Simulation summary

Task: estimate the DFT-PBEsol result for I₅Na₄Rb in C2/m.
Answer: electron band mass 0.27 m₀

Q: What does DFT (LDA) give for CdPSSe₂ in C2/m?
A: The electron band mass is 0.21 m₀.

Q: What does BLYP+D3(BJ) give for Cs₂H₅N in Cm (remark: doubtful: it relaxed to a cell whose proportions differ from the given one's by over 8%)?
A: The electron band mass is 0.86 m₀.

Task: estimate the HSE06+D3 result for a sheet of nickel dioxide (NiO₂) in P6₃mc (1 ML).
Answer: electron band mass 0.84 m₀

Q: What does LAK give for O₆SSe₂Yb₆ in P3̄1m?
A: The electron band mass is 0.52 m₀.

Q: What does DFT-PBEsol give for AlInS₂ in P1̄?
A: The electron band mass is 0.18 m₀.

Task: estimate the DFT (r2SCAN) result for NaCu3ZrTeSeS2 in Cm.
Answer: electron band mass 0.48 m₀

Q: What does DFT-PBEsol give for ilmenite-type CuO₃V in R3̄?
A: The electron band mass is 1.56 m₀.

Task: estimate the DFT-PBEsol result for Cd₃STe₄Zn₂ in P1.
Answer: electron band mass 0.07 m₀

Task: estimate the hybrid DFT (HSE06) result for As₂Ga₃InSb₂ in Cm (remark: doubtful: the gap is so narrow that the bands may be inverted).
Answer: electron band mass 0.03 m₀

Task: estimate the mBEEF result for a sheet of Ge₂O₃ in R3̄ (1 ML).
Answer: electron band mass 0.62 m₀

Task: estimate the TASK result for Ag2GaBO4 in I-4.
Answer: electron band mass 0.34 m₀

Task: estimate the rev-vdW-DF2 result for NaCN₄H₃O in Pmma.
Answer: electron band mass 2.33 m₀

Q: What does MVS give for MgPSe₃ in R3̄ (remark: doubtful: differences from other cells or methods may come from unequal k-meshes, smearings or other settings)?
A: The electron band mass is 0.65 m₀.

Task: estimate the rVV10 result for I₆Na₂Te in R3̄ (remark: doubtful).
Answer: electron band mass 1.74 m₀

Q: What does DFT (r2SCAN) give for MoN₂Na₄OS in P1?
A: The electron band mass is 1.40 m₀.